Relaxed structures from a DFT study of the ligand transfer F* + AlCl(CH3)2 → Cl* + AlF(CH3)2, which hands Cl to a top Al atom (originally bonded to 5 F) on α-AlF3(01-12) at its fivefold site

They can include metastable forms and reference structures, such as a clean host or a free molecule. Learned potentials proposed many of the starting structures, and made any amorphous part.

A slab (Al49C2ClF144H6), relaxed in r2SCAN+rVV10 with the first 56 atoms held:
202
Lattice="13.872 0 0 0.5614 13.8607 0 0 0 27.5" pbc="T T F"
F 6.68 0.451 6
F 13.616 0.451 6.001
F 3.353 3.916 6
F 10.285 3.914 6.001
F 6.958 7.379 6.001
F 13.898 7.383 6
F 3.633 10.847 6
F 10.57 10.849 6
F 1.965 0.369 7.363
F 8.901 0.369 7.363
F 3.991 1.794 7.396
F 10.927 1.794 7.397
F 5.574 3.834 7.363
F 12.509 3.834 7.362
F 0.663 5.26 7.395
F 7.6 5.259 7.396
F 2.246 7.3 7.363
F 9.181 7.299 7.362
F 4.272 8.725 7.396
F 11.207 8.725 7.395
F 5.854 10.765 7.363
F 12.791 10.765 7.363
F 0.944 12.19 7.396
F 7.88 12.19 7.396
Al 0.153 0.141 7.579
Al 7.089 0.141 7.579
Al 3.762 3.606 7.579
Al 10.697 3.606 7.58
Al 0.434 7.072 7.579
Al 7.37 7.071 7.579
Al 4.042 10.536 7.579
Al 10.978 10.537 7.579
Al 3.605 0.18 7.966
Al 10.541 0.18 7.967
Al 0.277 3.646 7.966
Al 7.214 3.645 7.967
Al 3.886 7.111 7.966
Al 10.822 7.111 7.965
Al 0.559 10.576 7.966
Al 7.494 10.576 7.966
F 6.93 1.913 8.076
F 13.866 1.913 8.076
F 2.002 3.298 8.083
F 8.938 3.297 8.086
F 3.603 5.378 8.076
F 10.539 5.378 8.075
F 5.611 6.763 8.085
F 12.546 6.763 8.082
F 7.211 8.843 8.075
F 14.147 8.843 8.077
F 2.283 10.227 8.084
F 9.219 10.228 8.083
F 3.883 12.308 8.076
F 10.819 12.308 8.077
F 5.891 13.693 8.084
F 12.827 13.693 8.084
F 4.14 3.336 9.422
F 11.079 3.334 9.42
F 0.815 6.804 9.419
F 4.419 10.273 9.425
F 11.357 10.271 9.423
F 1.094 13.735 9.423
F 8.027 13.729 9.421
F 7.728 6.822 9.46
F 3.292 0.606 9.615
F 10.226 0.603 9.616
F 6.889 4.073 9.608
F 13.839 4.069 9.615
F 3.593 7.539 9.617
F 10.516 7.534 9.614
F 7.184 10.985 9.62
F 14.117 11.002 9.615
F 5.455 0.6 10.883
F 12.392 0.599 10.876
F 0.668 2.017 10.879
F 7.6 2.007 10.854
F 2.134 4.065 10.882
F 9.066 4.05 10.868
F 4.28 5.48 10.878
F 11.225 5.472 10.873
F 5.746 7.527 10.947
F 12.681 7.531 10.866
F 0.95 8.95 10.879
F 7.885 8.94 10.938
F 2.408 10.999 10.878
F 9.346 10.993 10.875
F 4.553 12.416 10.883
F 11.491 12.413 10.885
Al 0.272 0.278 11.138
Al 7.207 0.273 11.136
Al 3.884 3.744 11.135
Al 10.821 3.741 11.133
Al 0.555 7.209 11.136
Al 4.16 10.674 11.143
Al 11.095 10.669 11.141
Al 7.5 7.2 11.224
Al 0.418 3.747 11.349
Al 7.351 3.735 11.321
Al 10.969 7.206 11.348
Al 3.741 0.281 11.351
Al 10.679 0.279 11.35
Al 4.026 7.213 11.355
Al 0.695 10.677 11.35
Al 7.632 10.672 11.36
F 3.492 2.046 11.615
F 10.432 2.042 11.613
F 5.6 3.41 11.608
F 12.537 3.417 11.613
F 7.108 5.477 11.627
F 14.038 5.508 11.613
F 2.269 6.883 11.595
F 9.231 6.858 11.608
F 3.767 8.978 11.616
F 10.716 8.97 11.614
F 5.874 10.361 11.617
F 12.815 10.354 11.611
F 7.38 12.443 11.61
F 14.317 12.442 11.614
F 2.549 13.82 11.614
F 9.486 13.82 11.615
F 13.834 0.744 12.875
F 6.904 0.754 12.879
F 3.602 4.211 12.879
F 10.498 4.199 12.871
F 14.132 7.675 12.874
F 3.846 11.147 12.878
F 10.791 11.143 12.876
F 7.73 3.386 13.039
F 7.253 7.601 12.972
F 4.13 0.008 13.073
F 11.071 0.018 13.073
F 0.821 3.469 13.064
F 4.363 6.93 13.072
F 11.399 6.926 13.052
F 1.083 10.408 13.071
F 8.033 10.442 13.072
F 7.868 5.518 14.302
F 9.387 7.562 14.341
F 2.113 0.637 14.431
F 9.055 0.659 14.41
F 4.26 2.146 14.391
F 11.218 2.152 14.423
F 12.678 4.11 14.358
F 0.941 5.603 14.387
F 2.391 7.563 14.449
F 4.534 9.083 14.418
F 11.499 9.084 14.397
F 12.941 11.046 14.424
F 6 11.055 14.411
F 1.214 12.544 14.407
F 8.163 12.552 14.419
Al 0.37 0.416 14.522
Al 7.317 0.417 14.524
Al 3.971 3.877 14.53
Al 10.939 3.887 14.514
F 5.738 4.069 14.528
Al 0.652 7.349 14.528
Al 4.264 10.818 14.525
Al 11.198 10.815 14.525
Al 7.656 7.295 14.722
Al 7.527 3.839 14.807
Al 3.881 0.4 14.91
Al 10.819 0.401 14.913
Al 0.547 3.872 14.905
Al 4.167 7.329 14.906
Al 11.098 7.34 14.89
Al 0.832 10.797 14.913
Al 7.767 10.786 14.91
F 5.92 6.979 15.028
F 5.689 0.117 15.098
F 12.618 0.098 15.107
F 0.238 2.071 15.11
F 2.342 3.543 15.092
F 9.299 3.545 15.089
F 3.839 5.51 15.141
F 10.801 5.522 15.118
F 12.901 7.021 15.083
F 0.522 8.999 15.128
F 7.447 9.027 15.089
F 2.633 10.501 15.099
F 9.578 10.494 15.107
F 4.136 12.468 15.141
F 11.069 12.469 15.125
F 7.204 2.078 15.167
F 8.023 6.867 16.415
F 3.614 0.85 16.489
F 10.509 0.828 16.49
F 7.318 4.317 16.489
F 3.892 7.73 16.499
F 10.84 7.75 16.48
F 0.547 11.222 16.494
F 7.478 11.238 16.486
Cl 14.001 4.412 16.935
H 10.319 5.107 17.61
Al 7.803 5.626 17.717
H 5.368 6.369 18.03
C 9.54 5.092 18.377
C 6.185 6.044 18.681
H 9.521 4.088 18.81
H 9.887 5.768 19.163
H 5.824 5.186 19.257
H 6.347 6.852 19.4

A slab (Al49C2ClF144H6), relaxed in r2SCAN+rVV10 with the first 56 atoms held:
202
Lattice="13.872 0 0 0.5614 13.8607 0 0 0 27.5" pbc="T T F"
F 6.68 0.451 6
F 13.616 0.451 6.001
F 3.353 3.916 6
F 10.285 3.914 6.001
F 6.958 7.379 6.001
F 13.898 7.383 6
F 3.633 10.847 6
F 10.57 10.849 6
F 1.965 0.369 7.363
F 8.901 0.369 7.363
F 3.991 1.794 7.396
F 10.927 1.794 7.397
F 5.574 3.834 7.363
F 12.509 3.834 7.362
F 0.663 5.26 7.395
F 7.6 5.259 7.396
F 2.246 7.3 7.363
F 9.181 7.299 7.362
F 4.272 8.725 7.396
F 11.207 8.725 7.395
F 5.854 10.765 7.363
F 12.791 10.765 7.363
F 0.944 12.19 7.396
F 7.88 12.19 7.396
Al 0.153 0.141 7.579
Al 7.089 0.141 7.579
Al 3.762 3.606 7.579
Al 10.697 3.606 7.58
Al 0.434 7.072 7.579
Al 7.37 7.071 7.579
Al 4.042 10.536 7.579
Al 10.978 10.537 7.579
Al 3.605 0.18 7.966
Al 10.541 0.18 7.967
Al 0.277 3.646 7.966
Al 7.214 3.645 7.967
Al 3.886 7.111 7.966
Al 10.822 7.111 7.965
Al 0.559 10.576 7.966
Al 7.494 10.576 7.966
F 6.93 1.913 8.076
F 13.866 1.913 8.076
F 2.002 3.298 8.083
F 8.938 3.297 8.086
F 3.603 5.378 8.076
F 10.539 5.378 8.075
F 5.611 6.763 8.085
F 12.546 6.763 8.082
F 7.211 8.843 8.075
F 14.147 8.843 8.077
F 2.283 10.227 8.084
F 9.219 10.228 8.083
F 3.883 12.308 8.076
F 10.819 12.308 8.077
F 5.891 13.693 8.084
F 12.827 13.693 8.084
F 4.143 3.337 9.417
F 0.812 6.807 9.423
F 7.745 6.808 9.424
F 4.421 10.272 9.424
F 11.356 10.262 9.42
F 1.096 13.729 9.421
F 8.03 13.731 9.422
F 11.056 3.356 9.462
F 3.294 0.604 9.616
F 10.217 0.609 9.608
F 6.921 4.075 9.616
F 13.842 4.069 9.613
F 3.574 7.538 9.615
F 10.512 7.52 9.619
F 7.181 11.001 9.615
F 14.117 11.002 9.615
F 5.461 0.6 10.884
F 12.394 0.586 10.871
F 0.681 2.007 10.868
F 7.608 2.014 10.875
F 2.135 4.064 10.867
F 9.076 4.063 10.949
F 4.278 5.485 10.876
F 11.212 5.473 10.939
F 5.735 7.533 10.881
F 12.673 7.528 10.878
F 0.948 8.95 10.881
F 7.881 8.95 10.881
F 2.411 10.997 10.878
F 9.345 10.995 10.881
F 4.558 12.413 10.885
F 11.489 12.403 10.853
Al 0.277 0.277 11.135
Al 7.212 0.278 11.135
Al 3.883 3.745 11.132
Al 0.551 7.206 11.142
Al 7.488 7.209 11.142
Al 4.161 10.673 11.141
Al 11.097 10.667 11.135
Al 10.828 3.734 11.226
Al 10.678 0.269 11.32
Al 0.424 3.74 11.347
Al 0.697 10.676 11.349
Al 3.745 0.283 11.351
Al 7.354 3.747 11.351
Al 4.023 7.212 11.352
Al 10.96 7.206 11.359
Al 7.631 10.676 11.351
F 3.495 2.044 11.614
F 10.435 2.012 11.63
F 5.597 3.418 11.592
F 12.558 3.392 11.609
F 7.095 5.513 11.615
F 14.042 5.505 11.61
F 2.27 6.889 11.611
F 9.202 6.895 11.616
F 3.773 8.977 11.616
F 10.708 8.977 11.609
F 5.878 10.355 11.615
F 12.815 10.356 11.613
F 7.382 12.441 11.614
F 14.321 12.441 11.615
F 2.553 13.816 11.617
F 9.489 13.805 11.608
F 6.927 0.742 12.879
F 13.829 0.745 12.875
F 3.587 4.212 12.866
F 7.176 7.684 12.876
F 14.127 7.689 12.873
F 3.854 11.137 12.88
F 10.792 11.147 12.877
F 10.593 4.133 12.98
F 11.621 13.778 13.038
F 4.145 0.009 13.069
F 0.838 3.443 13.052
F 7.699 3.459 13.063
F 4.402 6.942 13.075
F 11.355 6.97 13.072
F 1.092 10.42 13.071
F 8.02 10.405 13.072
F 11.191 2.049 14.307
F 0.95 5.609 14.299
F 2.129 0.654 14.39
F 4.293 2.143 14.414
F 5.727 4.115 14.41
F 12.719 4.084 14.387
F 7.871 5.618 14.404
F 9.33 7.589 14.418
F 4.537 9.076 14.417
F 11.493 9.081 14.417
F 6.004 11.029 14.433
F 12.945 11.051 14.401
F 8.151 12.54 14.395
F 1.229 12.556 14.428
Al 0.395 0.434 14.518
Al 7.296 0.411 14.531
F 9.063 0.602 14.524
Al 3.993 3.883 14.514
Al 0.654 7.34 14.524
Al 7.594 7.352 14.522
F 2.397 7.563 14.459
Al 4.259 10.811 14.529
Al 11.208 10.805 14.521
Al 10.976 3.821 14.734
Al 10.852 0.366 14.805
Al 3.883 0.402 14.906
Al 0.572 3.892 14.891
Al 7.49 3.868 14.89
Al 4.165 7.324 14.925
Al 11.097 7.315 14.911
Al 0.835 10.796 14.911
Al 7.771 10.793 14.91
F 2.365 3.533 15.049
F 9.238 3.512 15.026
F 5.677 0.074 15.107
F 12.628 0.094 15.093
F 7.164 2.05 15.131
F 0.259 2.073 15.147
F 3.853 5.522 15.136
F 10.774 5.554 15.097
F 5.966 7.026 15.093
F 12.905 7.019 15.089
F 0.523 9 15.116
F 7.462 9.001 15.135
F 2.632 10.495 15.11
F 9.58 10.508 15.097
F 4.13 12.462 15.125
F 11.097 12.467 15.163
F 11.307 3.375 16.433
F 3.575 0.816 16.486
F 10.629 0.826 16.489
F 7.195 4.275 16.479
F 3.897 7.744 16.51
F 10.815 7.765 16.488
F 0.521 11.226 16.487
F 7.511 11.243 16.489
Cl 0.362 4.565 16.918
H 13.517 1.452 17.74
Al 11.035 2.139 17.734
H 8.605 2.941 17.956
C 12.735 1.61 18.487
C 9.361 2.512 18.619
H 8.937 1.599 19.049
H 12.644 0.685 19.064
H 13.121 2.373 19.168
H 9.482 3.214 19.448
